Calculated properties

Q: What does r2SCAN give for an O atom (bonded to 3 Ga; 3.82 Å from the defect) at an O vacancy with one H 2.4 Å away (charge -1; as H on metal; the missing O was bonded to 4 Ga; the metals nearest to the vacant site are Ga at 1.2 Å, Ga at 1.5 Å, Ga at 3.2 Å, Ga at 3.4 Å and Ga at 3.4 Å) in amorphous Ga2O3 (remark: not checked against measurements; a learned potential made the glass; metals trap two of the electrons; without the cell's charged background, about 0.2 eV higher per unit of positive charge; with the core hole its sign may differ)?
A: The initial-state O 1s binding-energy shift (relative to its element's mean in the defect-free film) is 0.50 eV and the initial-state O 1s binding-energy shift (relative to the same atom without the defect) is -0.02 eV.

Q: What does r2SCAN give for an O atom (bonded to 2 In and 1 Ga; 3.00 Å from the defect) at interstitial H (charge -1; as H on metal; nearest metals In at 1.8 Å, In at 2.7 Å, Zn at 2.8 Å, Zn at 2.9 Å and Zn at 3.5 Å) in amorphous In-Ga-Zn oxide (In:Ga:Zn = 2:1:1) (remark: not checked against measurements; a learned potential made the glass; usually not the lowest form at this charge; without the cell's charged background, about 0.2 eV higher per unit of positive charge; with the core hole its sign may differ)?
A: The initial-state O 1s binding-energy shift (relative to its element's mean in the defect-free film) is -0.06 eV and the initial-state O 1s binding-energy shift (relative to the same atom without the defect) is -0.22 eV.

Q: What does r2SCAN give for an O atom (bonded to 2 In and 1 Zn; to 3 In and 1 Zn without the defect; 2.62 Å from the defect) at interstitial H (charge -1; as a hydroxyl; nearest metals In at 2.4 Å, In at 2.6 Å, Zn at 2.7 Å, Zn at 2.7 Å and In at 2.8 Å) in amorphous In-Zn-O with In:Zn = 2:1 (remark: not checked against measurements; a learned potential made the glass; it may ionize in a larger cell; metals trap two of the electrons, and in HSE06 such forms are almost never as stable as charge +1; without the cell's charged background, about 0.2 eV higher per unit of positive charge; with the core hole its sign may differ)?
A: The initial-state O 1s binding-energy shift (relative to its element's mean in the defect-free film) is -0.60 eV and the initial-state O 1s binding-energy shift (relative to the same atom without the defect) is -0.40 eV.

Q: What does r2SCAN give for an O atom (bonded to 1 In, 1 Ga and 2 Zn; 3.60 Å from the defect) at an O vacancy holding one H (charge -1; as H on metal; the missing O was bonded to 1 In and 3 Zn; nearest metals Zn at 1.7 Å, In at 1.8 Å, Zn at 2.2 Å, Zn at 2.5 Å and Zn at 3.5 Å) in a-In–Ga–Zn–O with cation ratio In:Ga:Zn = 1:1:2 (remark: not checked against measurements; a learned potential made the glass; it may ionize in a larger cell; metals trap two of the electrons, and in HSE06 such forms are almost never as stable as charge +1; without the cell's charged background, about 0.2 eV higher per unit of positive charge; with the core hole its sign may differ)?
A: The initial-state O 1s binding-energy shift (relative to its element's mean in the defect-free film) is 0.33 eV and the initial-state O 1s binding-energy shift (relative to the same atom without the defect) is 0.15 eV.